According to RPBE, In2Sn5 (C2/m) has an electronic density of states near the Fermi level (within about 0.2 eV) of 0.513 states/eV per atom.
According to GFN1-xTB (tight binding), WSi3C4 (P3m1) has an electronic density of states near the Fermi level (within about 0.2 eV) of 0.242 states/eV per atom.